First-principles data

monoclinic Bi₃SbS₆ (P2₁/m), holes by r2SCAN + SOC (remark: The undoped crystal's own electrons and holes change the coefficient by 10 μV/K or more up to 10¹⁹ per cm³ at 900 K, and the second set's often at heavier doping and lower temperature too. Those values, of which some even have their sign reversed, hang on the gap, and on giving electrons and holes the same relaxation time. r2SCAN usually makes a gap too narrow. HSE06 gives these bands a gap of 1.19 eV) => thermoelectric power at 600 K and a carrier density of 1e+18 cm⁻³ 706 μV K⁻¹, thermoelectric power at 600 K and a carrier density of 1e+19 cm⁻³ 512 μV K⁻¹, thermoelectric power at 600 K and a carrier density of 1e+20 cm⁻³ 317 μV K⁻¹, thermoelectric power at 600 K and a carrier density of 1e+21 cm⁻³ 138 μV K⁻¹